Calculated properties

| crystal | space group | system | functional | result |
|---|---|---|---|---|
| theta-aluminium oxide | - | magnesium replacing aluminum adjacent to magnesium replacing aluminum, charge 0, spin 1, on the Al site with 6 O at a mean 1.93 Å and the Al site with 6 O at a mean 1.93 Å, about Ci symmetry, nucleus: Al with 6 O at 1.87 to 1.96 Å, 1.96 Å from the atom with the most spin, mean of 2 alike | r²SCAN on HSE06 geometries | quadrupole coupling eQVzz/h of ²⁷Al 3.93 MHz; net spin on the atom (in its Voronoi cell) -0.006 electrons |
| wurtzite aluminium nitride | P6$_3$mc, #186 | silver replacing aluminum, charge -1, spin 1/2, about C3v symmetry, nucleus: Al with 4 N at 1.89 to 1.91 Å, 7.09 Å from the atom with the most spin | DFT-HSE06 | quadrupole coupling eQVzz/h of ²⁷Al 1.28 MHz; field-gradient asymmetry η 0.00; net spin on the atom (in its Voronoi cell) 0.004 electrons; net s spin on the atom (in its PAW sphere) 0.001 electrons; net p spin on the atom (in its PAW sphere) 0.002 electrons; net d spin on the atom (in its PAW sphere) 0.001 electrons |